Calculated properties

optB88-vdW//rev-vdW-DF2 predicts that AlI2 on θ-CuAl2(101), Al/Cu termination (remark: the same calculation in rev-vdW-DF2 missed its lab check) has an energy of formation from Al(s), HI(g) and H2(g) of -3.22 eV.
r2SCAN+rVV10 gives the reaction 1/2 O2(g) → O(surface) on initially bare Si0.5Ge0.5(100)-p(2×2) with buckled dimers after adsorption of 6.5 O per nm² (1.23 nm² cell) (remark: this method missed its lab check on metals; a rebuilt layer, which a real surface needn't reach; one random arrangement of the alloy) a mean reaction energy between zero coverage and this coverage of -4.18 eV and an avg. reaction energy, initial coverage 3.3 nm⁻², final coverage as stated of -4.36 eV.
rev-vdW-DF2//r2SCAN+rVV10 gives MoO2Cl2 on OH/H-terminated AlN(10-10), one OH per top Al and one H per top N (coverage 1.08 per nm², intact) (remark: not checked against measurements; the surface is metastable, as it has a lower form) an energy of adsorption, negative when adsorption is favorable of -1.28 eV.
RPBE//rev-vdW-DF2 gives CH3CH2OH* → CH3CHOH* + H* on Ru(0001) precovered with 2.9 tmm nm⁻² (1.02 nm² cell, tmm: trimethylenemethane) (remark: not checked against measurements) a reaction energy for separately adsorbed reactants and products of 1.90 eV.
rev-vdW-DF2//r2SCAN+rVV10 predicts that the reaction O-H* + O-SiH3* → (O)2SiH2* + H2 (later ligand exchange; following O-H* + SiH3(NiPr2) → O-SiH3* + HNiPr2; the grafted Si is bonded to two O of the surface) on hydroxylated monoclinic HfO2(-111), with 2.3 terminal OH and 2.3 bridging OH per nm² (1.31 nm² cell) (remark: not checked against measurements) has a ΔE_rxn (to separated products) of -0.12 eV, a best-site reaction energy to the separated products of -0.55 eV and an energy of reaction to the adsorbed products, without desorption of 0.06 eV.
RPBE on r2SCAN geometries predicts that Ag migration by the vacancy mechanism in OsAl (Pm-3m) (on Al's site, paired with a vacancy of Al) (remark: not checked against measurements; in the lowest pair an atom of Os has filled the Al vacancy and left its own site empty) has a solute–vacancy binding enthalpy at 0 K (positive when the pair is bound) of 0.65 eV.
rev-vdW-DF2//r2SCAN+rVV10 predicts that the reaction Mg* + F* + Zn(C2H5)2(g) → Mg(C2H5)* + ZnF(C2H5)(g) at a top Mg atom (originally bonded to 5 F) on MgF2(110) (1.58 nm² cell) (remark: not checked against measurements) has a ΔE_rxn for the ligand-uptake step of 2.30 eV.
r2SCAN+rVV10 gives the etch step CH3F(g) → CH3 (on 1 O) + F (on 1 Ge) (CH3F breaking its C-F bond) on bare rutile GeO2(110) slab (1.07 nm² cell) (remark: sensitive to the slab's thickness) a scissile F–C bond length in the transition structure of 2.13 Å and a lower limit on the imaginary-mode frequency νi at the saddle point of 476 cm-1.
PBEsol on rescaled r2SCAN geometries predicts that the Ir_Cu-N_i pair in Cu (Fm-3m) (108-site supercell, 4.07 Å apart, sharing 1 host neighbour, N beside 6 Cu) (remark: not checked against measurements; may not be converged with the k-mesh) has an Eb (positive if bound) of -0.002 eV.
HSE06 ΔSCF on r2SCAN+rVV10 geometries gives a C atom (bonded to H, 2 C and Mg; one of 7 alike) of intact adsorbed MgCp2 on bare GaAs(110) surface (coverage 0.74 per nm²) (remark: not checked against measurements; partly dissociated, with a bond stretched by over 18%) a carbon 1s core-electron binding energy shift (ΔCEBE) relative to the C site bonded to H, 2 C and Mg in a free magnesocene molecule of -0.99 eV.
HSE06 predicts that interstitial C near the interface of SiO2 on the polar faces of 4H-SiC (model 3) (0.9 Å into the amorphous SiO2 from interface 1, the Si face, (0001), of 4H-SiC against SiO2, bonded to 1 C + 1 H at charge +2, bonded to 1 C + 1 H + 1 Si at charge -2) (remark: one site in one model; the defect moves or rebonds away from this site) has a total spin moment in charge state +2 of 0.00 μ_B, a shortest bond length of the C atom, to H, charge state +2 of 1.066 Å and an IAO atomic charge of C for the defect in charge state +2 of -0.18 e.
r2SCAN gives a Zn atom (bonded to 4 O; 3.59 Å from the defect) at an O vacancy holding one H (charge -1; as H on metal; the missing O was bonded to 2 In and 1 Ga; nearest metals In at 1.6 Å, In at 2.1 Å, Ga at 2.4 Å, Zn at 3.6 Å and In at 3.9 Å) in amorphous mixed oxide of indium, gallium and zinc in the atomic proportions 10:1:1 (remark: not checked against measurements; a learned potential made the glass; it may ionize in a larger cell; metals trap two of the electrons, and in HSE06 such forms are almost never as stable as charge +1; without the cell's charged background, about 0.2 eV higher per unit of positive charge; with the core hole its sign may differ) an initial-state ΔBE(Zn 1s) vs. the Zn mean in the defect-free film of 0.10 eV and an initial-state Zn 1s core-level binding energy shift relative to the same atom in the defect-free structure of -0.24 eV.
HSE06 on r2SCAN geometries gives an O atom (bonded to 2 Ga and 1 Zn; 3.76 Å from the defect) at an O vacancy holding two H (charge 0; as two H on metals; the missing O was bonded to 3 In and 1 Zn; nearest metals In at 2.0 Å, In at 2.1 Å, Zn at 2.5 Å, In at 2.6 Å and Zn at 3.2 Å) in amorphous mixed oxide of indium, gallium and zinc in the atomic proportions 2:1:3 (remark: such values missed their lab check; a learned potential made the glass) an electric quadrupole coupling constant C_Q of the O-17 nucleus of 4.42 MHz.
rev-vdW-DF2 gives the band of the Hf-O stretch of OH bonded to Hf and Zr (mixed with the bend of OH bonded to Hf and Zr; Hf-O stretch of O bonded to Hf and two Zr; one mode per cell) at the reacting site after the step O-H* + HfCl4 → O-HfCl3* + HCl on hydroxylated (-111)-oriented monoclinic ZrO2 surface with 4.5 × 10¹⁴ bridging OH/cm² (1.3 nm² cell) (remark: the product may have lower forms) a mean length of the bonds involved in the stretch of 2.075 Å.
r2SCAN+rVV10 gives Hf(OEt)4 adsorbed on hydroxylated anatase TiO2(001), with 4.7 terminal OH per nm² (coverage 0.39 per nm², intact) (remark: the real surface's reconstruction is left out) a shortest adsorbate–surface Hf–O distance of 2.13 Å, a shortest adsorbate–surface O–Ti distance of 1.99 Å, a largest change in Hf-O bond length on adsorption of 0.261 Å and a largest change in C-O bond length on adsorption of 0.045 Å.
DD-r2SCAN gives the complex formed by a substitutional C impurity at the Si site and a substitutional Mg impurity at the Si site in quartz (SiO2) (P3221) (in its lowest form at each charge) (remark: not checked against measurements) a minimum principal component of the elastic dipole tensor, charge state -2, Fermi level at the valence band maximum (positive for expansion) of -5.5 eV, an intermediate principal double-force moment of the defect (elastic dipole, positive = expansive), charge -2, Fermi level at the top of the valence band of -3.5 eV and a largest principal elastic dipole component, q = -2, Fermi level referenced to and set at the VBM (positive sign for lattice dilation) of 4.0 eV.
r2SCAN ΔSCF on HSE06 geometries predicts that an O atom (bonded to 2 Ga at 1.96 to 1.99 Å, 1 In at 2.07 Å and 1 Zn at 2.15 Å; 4.0 Å from the defect's centre; 2.6 Å into the amorphous InGa3Zn2O8 from the interface) at an O vacancy with 2 N in place of 2 O beside it (charge 0; 0.2 Å into the amorphous InGa3Zn2O8 from the interface) in a stack of all-amorphous HfO2-on-InGa3Zn2O8 stack (remark: atoms' shifts narrowly missed their lab check; one small model of the interface; includes a wider rearrangement of the stack; atoms move off their sites) has an O 1s chemical shift relative to the same atom in the absence of the defect of 0.76 eV.
r2SCAN with HSE06 band edges predicts that interstitial P in rhombohedral BaTiO3 (R3m) (in the growth that favours it most, with chemical potentials relative to the elements of -0.31 eV for P) (remark: a lower state may be missing; an unsure finite-size correction; not checked against measurements) has an E_form at the VBM (q = +5) of -7.77 eV.
r2SCAN + harmonic transition-state theory predicts that oxygen vacancy (V_O) close to the interface between amorphous HfO2 and amorphous SiO2 (model 2) (1.2 Å into the amorphous SiO2 from interface 1, total charge 0, reaction: Si-Si + H2O → Si-OH + H-Si) (remark: one path at one site in one model; only H's modes are counted; no tunnelling; not checked against measurements) has a forward-rate isotope ratio, H over D, at T = 125 °C of 4.2, a forward-rate isotope ratio, H over D, at T = 400 °C of 2.5, a kr,H/kr,D at 125 °C of 2.2 and a kr,H/kr,D at 400 °C of 1.7.
HSE06-D3(BJ) on r2SCAN+rVV10 geometries predicts that monolayer boron phosphide on a polar monolayer of α-In2Se3-type Ga2S3 (2×2 on √3×√3 cells, rotated by 30°, the polar layer strained to fit, the polar layer's dipole away from boron phosphide, which lies on its sixfold side) (remark: not checked against measurements) has an electrostatic potential step ΔV (upper minus lower vacuum) of -1.419 V.
r2SCAN with semicore states predicts that a Zn atom (bonded to 4 O at 1.88 to 2.00 Å) in amorphous mixed oxide of indium, gallium and zinc in the atomic proportions 1:3:6 (defect-free, quenched sample 5) (remark: such values missed their lab check; a learned potential made the glass) has a C_Q(⁶⁷Zn) of -18.3 MHz.
PBEsol on HSE06 geometries predicts that a substitutional Nb dopant in C (Fd-3m) (charge 0, spin 1/2, about D2d symmetry, nucleus: C with 4 C at 1.52 to 1.55 Å, 3.95 Å from the atom with the most spin, mean of 8 alike) has a ¹³C Fermi contact term a of 1.99 MHz, a dipolar part of the ¹³C hyperfine interaction, (A∥ − A_iso)/2 of 0.55 MHz and a spin density integrated over the atom's Voronoi cell of 0.003 electrons.
r2SCAN predicts that an O atom (bonded to 3 In and 1 Ga; 3.65 Å from the defect) at interstitial H (charge +1; as a hydroxyl; nearest metals In at 2.5 Å, In at 2.7 Å, In at 2.7 Å, In at 2.8 Å and In at 2.9 Å) in In-Ga-O in the amorphous phase (In:Ga at. ratio 2:1) (remark: such values missed their lab check; a learned potential made the glass; the sign means little, as η is near 1) has an electric quadrupole coupling constant C_Q of the O-17 nucleus of 2.79 MHz and an EFG asymmetry parameter η of 0.96.
DD-r2SCAN gives the complex formed by a substitutional Ge impurity at the Al site and an O vacancy defect in α-Al2O3 (net spin 0 μB at charge -1 and 1 μB at charge -2) a mass-weighted structural difference ΔQ = (Σ mi ΔR_i²)^½ between charge states -1 and -2 of 6.97 amu^½ Å and a peak atomic displacement for the -1/-2 charge-state pair of 0.74 Å.